| Compound | Symmetry | Case | lab value | Method | Remark | Result |
|---|---|---|---|---|---|---|
| Ge3 Pt8 Si5 | Pm | neutral vacant Ge site (Va(Ge)) (next to 2 Ge and 6 Pt), 32-atom supercell, referenced to the pure elements | - | r²SCAN | doubtful | formation energy E_f 0.28 eV |
| ThCr2Si2-type KNi2Se2 | - | neutral vacant K site (Va(K)), 25-site supercell | - | SCAN | - | electronic density of states near the Fermi level (within about 0.4 eV) 1.095 states/eV per atom |
| Al2 As3 In3 Sb2 | Cm | neutral In interstitial (In(i)), 30-atom supercell, referenced to the pure elements | - | PBE+D3(BJ) | doubtful: it includes the strain energy of another functional's geometry | formation energy E_f 1.81 eV |
| cuprite (cuprous oxide) | - | (1 1 1) surface, 12.1 Å thick film | Cu2O (cuprite, Pn-3m): electron affinity 3.1 eV (300 K, approximate value) | HSEsol | - | CBM depth below vacuum 3.87 eV |
| bcc iron | - | (1 1 1) surface, 5.6 Å thick film | Fe (α (bcc), Im-3m): mean surface energy 2.2 J/m² | GGA-PBE | doubtful: it includes the strain energy of another functional's geometry | γ_surf 3.01 J/m2 |
| ZrSn3S8 | R-3m | neutral S vacancy (next to 3 Sn), 24-atom cell, from the pure elements | - | GGA-PBE | - | formation energy E_f 0.94 eV |
| B1 C1 Sc1 | P63/mmc | - | - | LDA | - | electronic density of states near the Fermi level (within about 0.2 eV) 0.124 states/eV per atom |
| karrooite (MgTi2O5) | Cmcm | (001) surface, 15.2 Å film | - | PET-OMAD-S (machine-learned potential) | - | γ_surf 1.28 J/m2 |
| Nb2S5 | Pmmn | (010) surface, 22.6 Å film | - | GGA-PBE | doubtful: it includes the strain energy of another functional's geometry | γ_surf 0.27 J/m2 |
| Ge4 La3 Sc1 Si4 | C222 | - | - | GGA-PBE | - | ΔHf -0.56 eV atom⁻¹ |
| Se1 Sn2 Te1 | R-3m | - | - | PET-OMat-S (machine-learned potential) | - | V/N 30.2 Å³/atom |
| Sn2SSe3 | P3m1 | neutral Sn-on-S antisite, 24-atom cell | - | revPBE+D3(BJ) | - | calculated gap between the highest occupied and lowest unoccupied levels 0.000 eV |